Calculated properties

α-cristobalite SiO2(101) with 4.9 NH2 per nm², etch step (*O)2SiF2 + HF(g) → (*O)SiF3 + *OH (HF breaking the Si-O back bond, with a neighbouring group of the surface as the proton's relay; once the site has reacted with 1 HF), 1.63 nm² cell / transition-state theory on HSE06-D3(BJ)//r²SCAN+rVV10 with a CCSD(T) cluster correction (remark: r2SCAN+rVV10 missed its lab check on barriers; the surface is metastable, as it has a lower form) / log10 of the reaction rate per free site in s⁻¹ from the gas phase at 1 Torr and 25 °C: -3.3 / log10 of the reaction rate per free site in s⁻¹ from the gas phase at 1 Torr and 250 °C: -1.1 / log10 of the reaction rate per free site in s⁻¹ from the gas phase at 1 Torr and 600 °C: 0.0 / log10 of the rate constant in s⁻¹ for passage from the adsorbed state through the TS at 25 °C: -1.5 / log10 of the rate constant in s⁻¹ for passage from the adsorbed state through the TS at 250 °C: 4.1 / log10 of the rate constant in s⁻¹ for passage from the adsorbed state through the TS at 600 °C: 7.1